Relaxed structures from a DFT study of interstitial H near the interface of Al2SiO5 on GaN(0001)

They can include metastable forms and reference structures, such as a clean host or a free molecule. Learned potentials proposed many of the starting structures, and made any amorphous part.

A periodic cell (Al30Ga75H5N75O76Si15, net moment 1 μB), relaxed in r2SCAN:
276
Lattice="11.4785 0 0 -0.4415 11.47 0 0.5053 -0.5656 23.5528" pbc="T T T"
N 3.6 0.905 0.019
N 10.29 7.822 0.045
N 7.249 8.591 0.03
N 1.002 10.114 0.031
N 0.481 1.645 0.056
N 2.707 3.944 0.068
N 8.086 5.529 0.067
N 9.392 10.852 0.073
Ga 8.466 0.69 0.521
Ga 5.396 1.481 0.489
Ga 3.647 7.512 0.525
Ga 7.576 3.721 0.568
Ga 4.521 4.495 0.562
Ga 1.415 5.267 0.602
Ga 9.891 5.977 0.588
Ga 6.711 6.809 0.613
Ga 0.592 8.308 0.641
Ga 5.857 9.811 0.556
Ga 2.828 10.534 0.581
Ga 2.258 2.174 0.678
Ga 10.711 2.987 0.659
Ga 8.949 9.057 0.71
Ga -0.319 11.359 0.713
N 8.488 0.66 2.492
N 5.415 1.425 2.468
N 7.612 3.718 2.524
N 4.526 4.471 2.536
N 3.634 7.532 2.517
N 5.867 9.858 2.519
N 2.775 10.593 2.544
N 2.307 2.167 2.602
N 10.71 2.954 2.598
N 1.438 5.264 2.558
N 9.844 6.009 2.551
N 6.742 6.787 2.57
N 0.579 8.305 2.575
N 8.966 9.076 2.627
N -0.328 11.354 2.63
Ga 6.729 0.163 3.169
Ga 3.662 0.903 3.182
Ga 8.928 2.443 3.177
Ga 5.846 3.205 3.163
Ga 2.766 3.97 3.182
Ga 11.159 4.743 3.212
Ga 8.066 5.505 3.177
Ga 4.965 6.26 3.158
Ga 1.903 7.028 3.211
Ga 10.289 7.787 3.215
Ga 7.177 8.57 3.197
Ga 4.1 9.31 3.158
Ga 1.022 10.088 3.227
Ga 9.371 10.87 3.228
Ga 0.548 1.673 3.252
N 6.742 0.159 5.13
N 3.654 0.91 5.137
N 8.945 2.438 5.133
N 5.854 3.204 5.12
N 2.764 3.952 5.143
N 8.072 5.498 5.135
N 4.973 6.257 5.118
N 7.188 8.567 5.149
N 4.108 9.314 5.118
N 0.557 1.663 5.199
N 11.164 4.73 5.158
N 1.9 7.02 5.154
N 10.287 7.799 5.16
N 1.015 10.088 5.177
N 9.39 10.867 5.173
Ga 11.599 -0.123 5.838
Ga 8.506 0.666 5.798
Ga 5.411 1.429 5.775
Ga 2.329 2.175 5.813
Ga 10.707 2.948 5.795
Ga 7.618 3.712 5.764
Ga 4.528 4.48 5.765
Ga 1.456 5.234 5.786
Ga 9.84 6.011 5.773
Ga 6.732 6.774 5.758
Ga 3.67 7.535 5.778
Ga 0.582 8.293 5.791
Ga 8.955 9.075 5.793
Ga 5.861 9.838 5.778
Ga 2.801 10.59 5.781
N 8.522 0.668 7.75
N 5.397 1.436 7.724
N 10.712 2.945 7.748
N 7.619 3.712 7.72
N 4.516 4.478 7.719
N 1.461 5.224 7.732
N 9.855 6.016 7.718
N 6.73 6.774 7.708
N 3.678 7.528 7.725
N 0.604 8.284 7.732
N 8.972 9.08 7.749
N 5.874 9.842 7.729
N 2.823 10.581 7.728
N 11.608 -0.147 7.817
N 2.313 2.156 7.788
Ga 6.736 0.174 8.341
Ga 8.074 5.514 8.303
Ga 3.656 0.88 8.406
Ga 0.527 1.654 8.426
Ga 8.948 2.454 8.389
Ga 5.839 3.221 8.357
Ga 2.77 3.954 8.397
Ga 11.173 4.734 8.357
Ga 4.973 6.246 8.39
Ga 1.929 7 8.374
Ga 10.311 7.806 8.354
Ga 7.2 8.554 8.352
Ga 4.126 9.288 8.407
Ga 1.075 10.057 8.361
Ga 9.374 10.854 8.456
N 8.095 5.542 10.229
N 6.68 0.216 10.265
N 5.825 3.241 10.304
N 11.178 4.772 10.31
N 4.979 6.21 10.348
N 1.972 6.942 10.309
N 10.353 7.824 10.298
N 7.22 8.538 10.288
N 1.36 9.854 10.276
N 3.626 0.864 10.39
N 0.452 1.71 10.392
N 8.937 2.494 10.359
N 2.758 3.928 10.367
N 4.206 9.222 10.358
N 9.218 10.887 10.433
Ga 9.841 6.057 10.847
H 0.69 10.489 10.765
Ga 5.378 1.457 10.934
Ga 2.257 2.138 10.916
Ga 7.595 3.804 10.856
Ga 6.743 6.769 10.884
Ga 0.662 8.186 10.921
Ga 5.939 9.846 10.885
Ga 8.361 0.741 11.005
Ga 10.677 3.054 10.997
Ga 4.508 4.472 11.041
Ga 1.468 5.228 10.973
Ga 8.957 9.024 11.033
Ga 3.697 7.474 11.098
Ga 2.998 10.508 11.108
Ga 11.231 0.098 11.313
H 9.032 8.691 12.519
O 6.046 10.314 12.599
O 7.53 3.892 12.704
O 9.781 5.749 12.702
O 6.85 6.471 12.683
O 0.983 8.186 12.746
O 5.387 1.846 12.787
O 2.167 2.145 12.781
O 8.227 1.132 12.873
O 11.077 3.258 12.902
O 4.143 4.187 12.918
O 1.202 5.489 12.867
O 3.607 7.091 12.89
O 3.338 10.382 12.905
O 10.884 0.585 13.102
Al 7.02 2.337 13.408
Al 11.133 4.926 13.493
Al 8.183 5.482 13.518
Al 0.555 1.896 13.599
Al 3.81 2.273 13.613
Al 2.179 6.701 13.785
Al 9.348 0.326 14.048
Si 6.429 10.1 14.113
O 8.12 10.154 14.087
Si 0.547 8.841 14.165
Al 6.334 7.083 14.29
Si 4.274 4.79 14.449
O 1.295 10.251 14.401
Si 2.852 10.803 14.369
O 10.494 8.836 14.488
O 3.419 0.901 14.614
O 8.106 7.085 14.649
O 5.915 8.682 14.669
O 5.571 5.611 14.837
O 8.779 4.514 14.871
Al 8.83 8.679 14.896
O 6.422 -0.235 15.142
O 7.032 2.471 15.075
O 4.046 3.282 15.141
O 2.965 5.566 15.108
O 1.196 7.596 15.083
O 0.764 1.83 15.267
O 11.2 5.326 15.268
O 9.641 0.879 15.619
O 3.518 10.302 15.844
Si 9.772 4.822 16.034
Al 0.122 6.814 16.422
O 8.681 9.312 16.467
Al 1.018 0.836 16.593
Si 6.611 2.465 16.575
Al 5.588 -0.326 16.651
O 5.234 1.564 16.831
Al 3.562 2.465 16.778
O 10.145 3.455 16.878
O 0.739 10.589 16.863
O 1.818 3.568 16.985
Al 2.814 5.116 16.979
O 9.68 6.171 16.957
Al 9.451 1.539 17.164
O 6.612 3.918 17.23
O 2.651 1.008 17.309
O 1.47 6.226 17.422
O 11.16 8.17 17.427
Al 2.638 10.675 17.392
O 7.668 1.58 17.511
Al 0.281 3.278 17.709
O 3.891 6.649 17.704
O 6.711 6.808 17.741
O 4.024 3.938 17.767
O 6.522 10.152 17.769
O 11.326 1.432 17.922
Si 8.143 9.749 17.873
Si 0.379 9.455 17.984
Al 8.434 6.756 18.241
O 2.016 9.098 18.216
O 4.196 10.837 18.215
O 9.318 -0.229 18.335
Si 5.324 6.925 18.534
Al 2.407 7.367 18.465
Al 5.577 4.107 18.606
O 8.426 8.466 18.844
O 9.188 2.52 19.204
O 11.353 4.093 19.203
Al 5.425 10.091 19.221
O 11.233 10.234 19.215
Al 10.742 0.189 19.274
O 8.84 5.292 19.25
O 4.953 8.325 19.293
Al 7.543 1.718 19.367
O 6.221 2.833 19.642
Si 9.756 4.046 19.609
O 5.394 5.607 19.558
O 7.046 0.1 19.991
O 2.063 6.956 20.06
O 10.68 0.912 20.936
O 5.342 10.02 21.093
O 10.082 3.734 21.239
O 1.746 -0.395 21.296
O 7.739 2.016 21.288
O 1.439 2.54 21.276
O 2.331 4.71 21.281
O 9.385 7.3 21.28
O 6.359 7.497 21.338
O 8.04 9.859 21.333
O 4.635 2.628 21.404
O 0.237 5.981 21.435
O 0.24 8.62 21.438
O 2.935 9.028 21.356
Si 6.272 2.944 21.489
Al 0.453 4.201 21.486
O 6.73 4.486 21.494
Al 5.688 5.871 21.501
Si 2.444 6.334 21.488
O 4.067 6.665 21.497
Al 4.616 8.425 21.513
Si 6.748 10.793 21.482
Al 9.463 2.101 21.647
Al 7.936 8.14 21.678
Al 0.851 0.976 21.757
Al 3.063 3.193 21.773
Si 10.871 7.288 21.836
Si 1.523 9.568 21.808
H 4.058 0.337 22.551
H 8.539 4.966 22.6
H 9.897 10.217 22.606
N 7.19 -0.352 23.253
N 6.339 2.672 23.394
N 2.318 6.497 23.352
N 9.474 1.906 23.493
N 11.693 4.135 23.467
N 5.488 5.698 23.519
N 4.639 8.717 23.486

A periodic cell (Al30Ga75H5N75O76Si15, net moment 1 μB), relaxed in r2SCAN:
276
Lattice="11.4785 0 0 -0.4415 11.47 0 0.5053 -0.5656 23.5528" pbc="T T T"
N 3.594 0.925 0.027
N 7.244 8.609 0.041
N 1 10.136 0.037
N 0.476 1.665 0.061
N 2.702 3.966 0.081
N 8.08 5.553 0.074
N 10.287 7.847 0.057
N 9.389 10.872 0.076
Ga 8.464 0.719 0.505
Ga 5.392 1.497 0.494
Ga 3.643 7.536 0.535
Ga 7.576 3.736 0.553
Ga 4.515 4.518 0.575
Ga 1.419 5.296 0.619
Ga 9.883 6.004 0.602
Ga 6.703 6.829 0.622
Ga 5.853 9.833 0.563
Ga 2.824 10.555 0.588
Ga 2.252 2.194 0.687
Ga 10.696 3.006 0.651
Ga 0.59 8.332 0.653
Ga 8.944 9.08 0.721
Ga -0.324 11.379 0.718
N 8.48 0.684 2.483
N 5.408 1.445 2.474
N 7.606 3.74 2.517
N 4.521 4.498 2.545
N 3.624 7.561 2.53
N 5.856 9.88 2.529
N 2.303 2.192 2.612
N 10.699 2.98 2.595
N 1.434 5.297 2.572
N 9.834 6.04 2.562
N 6.733 6.811 2.579
N 0.569 8.333 2.586
N 8.956 9.1 2.637
N 2.765 10.616 2.551
N -0.337 11.378 2.635
Ga 6.725 0.186 3.172
Ga 3.657 0.922 3.189
Ga 0.538 1.699 3.25
Ga 8.917 2.464 3.172
Ga 5.841 3.228 3.161
Ga 2.76 4.001 3.184
Ga 11.152 4.771 3.208
Ga 8.056 5.525 3.179
Ga 4.955 6.288 3.167
Ga 1.892 7.062 3.23
Ga 10.283 7.816 3.232
Ga 7.167 8.593 3.207
Ga 4.088 9.339 3.175
Ga 1.013 10.114 3.237
Ga 9.361 10.895 3.228
N 6.737 0.181 5.134
N 3.648 0.926 5.147
N 8.93 2.456 5.128
N 5.844 3.227 5.12
N 2.756 3.995 5.142
N 8.06 5.52 5.137
N 4.957 6.29 5.125
N 4.082 9.35 5.139
N 0.55 1.695 5.198
N 11.155 4.765 5.152
N 1.878 7.064 5.177
N 10.279 7.83 5.179
N 7.171 8.593 5.16
N 0.998 10.12 5.186
N 9.378 10.888 5.174
Ga 11.583 -0.094 5.837
Ga 8.5 0.683 5.807
Ga 5.407 1.451 5.778
Ga 2.335 2.212 5.787
Ga 10.69 2.985 5.768
Ga 7.609 3.733 5.766
Ga 4.524 4.51 5.764
Ga 1.443 5.272 5.79
Ga 9.827 6.038 5.776
Ga 6.72 6.796 5.761
Ga 3.654 7.566 5.792
Ga 0.566 8.342 5.835
Ga 8.939 9.101 5.807
Ga 5.839 9.866 5.787
Ga 2.766 10.616 5.82
N 5.399 1.454 7.726
N 10.693 2.993 7.714
N 7.613 3.724 7.722
N 4.52 4.508 7.716
N 1.446 5.272 7.739
N 9.839 6.038 7.719
N 6.716 6.789 7.709
N 3.655 7.559 7.739
N 5.834 9.867 7.739
N 11.58 -0.084 7.81
N 8.522 0.674 7.762
N 2.339 2.211 7.752
N 0.576 8.359 7.79
N 8.946 9.098 7.763
N 2.755 10.611 7.784
Ga 0.546 1.733 8.302
Ga 8.06 5.527 8.306
Ga 7.161 8.573 8.347
Ga 6.735 0.189 8.352
Ga 3.655 0.915 8.402
Ga 8.948 2.464 8.379
Ga 5.833 3.242 8.36
Ga 2.772 4.008 8.382
Ga 11.16 4.764 8.355
Ga 4.957 6.277 8.393
Ga 1.9 7.056 8.391
Ga 10.283 7.82 8.374
Ga 4.078 9.323 8.425
Ga 0.995 10.144 8.499
Ga 9.379 10.86 8.486
N 8.077 5.53 10.235
N 6.724 0.216 10.276
N 0.557 1.843 10.263
N 8.956 2.468 10.347
N 5.821 3.251 10.31
N 11.175 4.748 10.309
N 4.944 6.24 10.35
N 1.918 7.022 10.325
N 10.312 7.785 10.314
N 7.113 8.533 10.275
N 3.65 0.899 10.379
N 2.764 4.002 10.353
N 4.081 9.284 10.378
H 0.351 0.872 10.468
N 1.016 10.139 10.497
N 9.291 10.802 10.472
Ga 5.414 1.451 10.936
Ga 2.342 2.213 10.886
Ga 7.602 3.779 10.854
Ga 9.832 6.02 10.858
Ga 6.713 6.753 10.89
Ga 5.851 9.869 10.888
Ga 8.455 0.689 11.001
Ga 10.678 3.021 10.994
Ga 4.514 4.5 11.05
Ga 1.446 5.277 10.966
Ga 0.608 8.269 10.967
Ga 8.852 8.925 11.035
Ga 3.66 7.507 11.115
Ga 2.828 10.571 11.121
Ga 10.874 10.606 11.639
H 8.794 8.44 12.493
O 6.032 10.316 12.601
O 2.215 2.09 12.739
O 7.561 3.836 12.703
O 9.791 5.674 12.708
O 6.83 6.397 12.681
O 5.431 1.809 12.797
O 1.05 8.092 12.788
O 8.304 1.099 12.861
O 11.096 3.172 12.883
O 4.155 4.149 12.917
O 1.206 5.427 12.869
O 3.615 7.04 12.894
O 3.315 10.402 12.89
O 11.006 0.448 13.001
Al 7.073 2.28 13.414
Al 0.606 1.807 13.535
Al 11.145 4.845 13.497
Al 8.188 5.43 13.517
Al 3.847 2.234 13.608
Al 2.166 6.668 13.775
Al 9.435 0.249 13.972
O 8.154 10.109 14.028
Si 6.457 10.076 14.097
Si 0.561 8.781 14.182
Al 6.334 7.037 14.281
Si 4.27 4.759 14.449
O 1.305 10.196 14.413
Si 2.855 10.78 14.372
O 10.497 8.767 14.461
O 3.426 0.879 14.627
O 8.107 7.023 14.637
O 5.953 8.651 14.642
O 8.773 4.469 14.88
O 5.56 5.583 14.852
Al 8.828 8.621 14.854
O 6.469 -0.272 15.147
O 7.079 2.425 15.082
O 4.066 3.245 15.139
O 2.952 5.518 15.106
O 1.194 7.544 15.114
O 0.786 1.766 15.209
O 11.203 5.259 15.273
O 9.698 0.807 15.542
O 3.538 10.276 15.836
Si 9.771 4.77 16.038
Al 0.108 6.77 16.437
O 8.656 9.268 16.42
Al 5.611 -0.358 16.643
Al 1.051 0.838 16.581
Si 6.653 2.453 16.58
O 5.285 1.535 16.837
Al 3.605 2.427 16.77
O 10.122 3.398 16.888
O 0.752 10.587 16.864
O 1.792 3.526 16.987
Al 2.793 5.073 16.972
O 9.695 6.13 16.956
Al 9.485 1.434 17.086
O 6.611 3.908 17.226
O 2.681 0.988 17.306
O 1.462 6.188 17.436
O 11.16 8.157 17.414
Al 2.654 10.65 17.388
O 7.741 1.608 17.53
Al 0.259 3.261 17.728
O 3.891 6.631 17.695
O 6.713 6.795 17.734
O 4.018 3.911 17.756
Si 8.155 9.724 17.832
O 6.538 10.145 17.753
O 11.324 1.411 17.908
Si 0.389 9.439 17.972
Al 8.435 6.746 18.229
O 2.024 9.074 18.196
O 4.213 10.816 18.206
O 9.36 -0.256 18.265
Si 5.323 6.915 18.524
Al 2.409 7.343 18.455
Al 5.57 4.1 18.601
O 8.445 8.459 18.818
O 11.335 4.106 19.199
Al 5.446 10.078 19.213
O 11.248 10.21 19.212
Al 10.754 0.163 19.268
O 8.831 5.309 19.266
O 4.969 8.319 19.279
Al 7.54 1.732 19.385
O 9.177 2.536 19.379
O 6.206 2.829 19.642
O 5.387 5.601 19.553
Si 9.757 4.08 19.654
O 7.083 0.089 19.969
O 2.067 6.97 20.058
O 10.684 0.907 20.921
O 5.351 10.028 21.082
O 1.748 -0.372 21.299
O 7.687 1.992 21.328
O 1.425 2.564 21.297
O 10.101 3.795 21.285
O 2.331 4.727 21.298
O 9.389 7.307 21.292
O 6.36 7.502 21.343
O 8.045 9.861 21.338
O 4.618 2.62 21.414
O 0.238 8.646 21.447
O 2.935 9.048 21.359
Si 6.25 2.942 21.508
Al 0.457 4.228 21.537
O 6.709 4.485 21.498
Al 5.678 5.879 21.504
O 0.267 6.015 21.458
Si 2.432 6.354 21.494
O 4.06 6.682 21.5
Al 4.614 8.44 21.523
Si 6.756 10.803 21.478
Al 9.445 2.131 21.573
Al 7.935 8.144 21.693
Al 0.84 0.992 21.761
Al 3.055 3.207 21.787
Si 1.524 9.591 21.813
Si 10.875 7.314 21.851
H 4.05 0.36 22.559
H 8.543 4.997 22.607
H 9.898 10.229 22.61
N 7.185 -0.339 23.252
N 6.324 2.692 23.411
N 2.318 6.523 23.363
N 9.471 1.929 23.452
N 11.695 4.166 23.496
N 5.481 5.719 23.526
N 4.636 8.739 23.492

A periodic cell (Al30Ga75H5N75O76Si15, charge +1), relaxed in HSE06:
276
Lattice="11.4785 0 0 -0.4415 11.47 0 0.5053 -0.5656 23.5528" pbc="T T T"
N 3.566 0.919 0.037
N 0.975 10.134 0.046
N 0.445 1.659 0.069
N 2.668 3.96 0.087
N 8.042 5.547 0.096
N 10.261 7.843 0.075
N 7.213 8.589 0.07
N 9.358 10.862 0.091
Ga 8.44 0.717 0.508
Ga 5.363 1.483 0.497
Ga 3.608 7.526 0.536
Ga 10.661 3.006 0.638
Ga 7.545 3.725 0.551
Ga 4.478 4.511 0.58
Ga 1.389 5.297 0.618
Ga 9.849 5.998 0.611
Ga 6.663 6.814 0.639
Ga 5.826 9.824 0.571
Ga 2.794 10.553 0.598
Ga 2.221 2.19 0.689
Ga 0.567 8.327 0.658
Ga 8.914 9.073 0.736
Ga -0.356 11.373 0.72
N 8.443 0.682 2.488
N 5.372 1.439 2.481
N 7.571 3.734 2.518
N 3.586 7.558 2.536
N 5.817 9.874 2.535
N 2.265 2.189 2.615
N 10.659 2.977 2.587
N 4.482 4.497 2.551
N 1.397 5.296 2.576
N 9.797 6.036 2.572
N 6.689 6.805 2.595
N 0.535 8.331 2.594
N 2.73 10.614 2.561
N -0.374 11.373 2.638
N 8.916 9.094 2.651
Ga 6.688 0.178 3.168
Ga 3.617 0.922 3.19
Ga 0.496 1.698 3.236
Ga 8.882 2.463 3.168
Ga 5.805 3.227 3.15
Ga 2.72 3.999 3.178
Ga 11.114 4.763 3.203
Ga 8.017 5.52 3.175
Ga 4.912 6.285 3.172
Ga 1.855 7.059 3.23
Ga 10.246 7.812 3.229
Ga 7.123 8.589 3.208
Ga 4.05 9.334 3.175
Ga 0.976 10.113 3.235
Ga 9.323 10.893 3.225
N 6.69 0.171 5.134
N 8.89 2.457 5.128
N 5.805 3.234 5.111
N 2.712 3.995 5.139
N 8.015 5.523 5.136
N 4.91 6.291 5.137
N 4.036 9.348 5.145
N 3.602 0.933 5.156
N 0.501 1.692 5.184
N 11.111 4.755 5.153
N 1.836 7.064 5.184
N 10.234 7.829 5.182
N 7.116 8.595 5.165
N 0.959 10.122 5.189
N 9.333 10.889 5.173
Ga 5.374 1.459 5.747
Ga 7.568 3.734 5.75
Ga 11.54 -0.089 5.819
Ga 8.45 0.685 5.788
Ga 2.27 2.219 5.773
Ga 10.652 2.973 5.771
Ga 4.478 4.506 5.753
Ga 1.398 5.269 5.775
Ga 9.785 6.031 5.758
Ga 6.676 6.797 5.754
Ga 3.61 7.57 5.797
Ga 0.521 8.344 5.818
Ga 8.885 9.1 5.784
Ga 5.784 9.862 5.796
Ga 2.728 10.619 5.807
N 8.457 0.679 7.746
N 5.373 1.473 7.694
N 2.256 2.228 7.744
N 10.658 2.97 7.727
N 7.573 3.73 7.708
N 4.468 4.504 7.714
N 1.395 5.272 7.729
N 9.794 6.031 7.705
N 6.669 6.794 7.709
N 8.875 9.096 7.744
N 11.53 -0.093 7.792
N 3.606 7.57 7.76
N 0.525 8.367 7.784
N 5.754 9.862 7.767
N 2.722 10.639 7.79
Ga 6.675 0.187 8.335
Ga 3.618 0.978 8.296
Ga 5.801 3.252 8.34
Ga 11.112 4.75 8.332
Ga 8.014 5.529 8.285
Ga 10.215 7.821 8.318
Ga 0.488 1.7 8.374
Ga 8.9 2.467 8.361
Ga 2.716 4.013 8.371
Ga 4.917 6.271 8.369
Ga 1.842 7.051 8.357
Ga 7.096 8.579 8.353
Ga 9.313 10.863 8.414
Ga 3.996 9.335 8.471
Ga 0.969 10.159 8.45
N 8.031 5.533 10.214
N 6.66 0.197 10.266
N 3.653 1.118 10.262
N 0.476 1.689 10.35
N 8.915 2.473 10.329
N 5.805 3.26 10.296
N 11.125 4.736 10.288
N 4.931 6.202 10.334
N 1.827 7.043 10.302
N 10.202 7.788 10.266
N 7.055 8.565 10.293
N 2.705 4.027 10.359
N 9.273 10.843 10.405
H 3.412 0.168 10.504
N 3.957 9.235 10.478
N 0.924 10.161 10.454
Ga 7.579 3.787 10.848
Ga 9.779 6.007 10.819
Ga 0.445 8.284 10.819
Ga 8.399 0.693 10.95
Ga 5.427 1.483 10.932
Ga 2.225 2.255 10.892
Ga 1.372 5.294 10.938
Ga 6.694 6.765 10.884
Ga 5.753 9.868 10.927
Ga 11.449 -0.062 11.041
Ga 10.664 2.992 10.974
Ga 4.482 4.468 11.031
Ga 8.821 9.014 10.989
Ga 3.617 7.378 11.058
Ga 2.492 9.858 11.601
H 8.921 8.578 12.453
O 1.147 8.626 12.568
O 6.034 10.342 12.615
O 2.265 2.044 12.748
O 7.57 3.829 12.702
O 9.787 5.67 12.662
O 6.855 6.407 12.671
O 8.353 1.084 12.815
O 5.471 1.81 12.796
O 1.142 5.509 12.841
O 11.108 0.381 12.902
O 11.137 3.164 12.876
O 4.168 4.16 12.922
O 3.528 7.061 12.863
O 3.351 10.558 13.01
Al 7.135 2.258 13.419
Al 0.631 1.779 13.538
Al 11.109 4.839 13.491
Al 8.209 5.424 13.494
Al 3.891 2.221 13.601
Al 2.255 6.477 13.848
Al 9.52 0.205 13.87
O 8.189 10.098 13.976
Si 0.646 8.861 14.114
Si 6.502 10.074 14.093
Al 6.413 7.056 14.28
O 10.568 8.819 14.292
Si 4.376 4.722 14.463
Si 2.91 10.847 14.526
O 8.18 7.042 14.59
O 5.978 8.65 14.616
O 1.401 10.201 14.577
O 3.498 0.953 14.762
O 8.859 4.495 14.847
O 5.62 5.609 14.835
Al 8.919 8.635 14.785
O 1.212 7.508 14.897
O 7.212 2.408 15.088
O 4.246 3.214 15.12
O 3.013 5.413 15.121
O 6.539 -0.295 15.167
O 0.854 1.734 15.2
O 11.233 5.295 15.252
O 9.757 0.793 15.435
O 3.63 10.321 15.93
Si 9.817 4.799 16.045
O 8.696 9.262 16.348
Al 0.154 6.801 16.359
Si 6.814 2.435 16.593
Al 1.206 1.035 16.682
Al 3.887 2.324 16.696
Al 5.283 11.057 16.686
O 5.476 1.477 16.85
O 10.119 3.458 16.928
Al 9.566 1.27 17.026
Al 2.759 4.995 17.017
O 9.738 6.167 16.953
O 0.888 10.765 16.98
O 1.65 3.577 17.081
O 6.657 3.876 17.236
O 11.262 8.297 17.16
O 2.84 1.087 17.386
O 1.5 6.255 17.363
Al 2.738 10.721 17.486
O 7.887 1.615 17.563
O 4.043 3.841 17.685
O 3.909 6.577 17.698
O 6.729 6.769 17.724
O 6.603 10.109 17.745
Si 8.218 9.682 17.776
O 11.318 1.437 17.938
Al 11.643 3.315 17.852
Si 0.464 9.493 17.912
O 9.44 -0.304 18.19
Al 8.445 6.728 18.211
O 2.077 9.09 18.178
O 4.31 10.834 18.261
Al 2.457 7.355 18.437
Si 5.34 6.877 18.516
Al 5.577 4.061 18.59
O 8.515 8.434 18.757
O 4.997 8.294 19.239
Al 5.52 10.032 19.231
O 11.251 10.145 19.183
Al 10.785 0.115 19.277
O 11.292 4.135 19.341
O 8.808 5.328 19.276
Al 7.541 1.713 19.424
O 9.14 2.57 19.54
O 5.388 5.564 19.538
O 6.181 2.781 19.635
Si 9.701 4.12 19.757
O 7.154 0.034 19.969
O 2.06 6.961 20.023
O 10.666 0.889 20.909
O 5.366 9.999 21.082
O 1.713 -0.376 21.302
O 1.39 2.562 21.312
O 2.304 4.721 21.294
O 9.377 7.281 21.319
O 7.617 1.94 21.366
O 4.579 2.609 21.416
O 10.039 3.849 21.378
O 6.334 7.476 21.36
O 2.911 9.047 21.368
O 8.04 9.81 21.37
Al 9.4 2.141 21.547
Si 6.206 2.915 21.53
Al 0.429 4.234 21.535
O 6.661 4.457 21.5
Al 5.637 5.86 21.515
O 0.307 6.048 21.487
Si 2.376 6.352 21.481
O 4.022 6.676 21.493
O 0.211 8.652 21.468
Si 6.767 10.772 21.496
Al 4.587 8.431 21.557
Al 7.912 8.1 21.735
Al 0.81 0.989 21.772
Al 3.02 3.205 21.795
Si 1.502 9.591 21.824
Si 10.862 7.319 21.875
H 4.02 0.356 22.571
H 8.512 4.992 22.631
H 9.86 10.214 22.628
N 7.165 -0.358 23.263
N 9.439 1.921 23.439
N 6.286 2.682 23.427
N 2.295 6.521 23.368
N 11.668 4.17 23.505
N 5.446 5.709 23.534
N 4.606 8.734 23.508
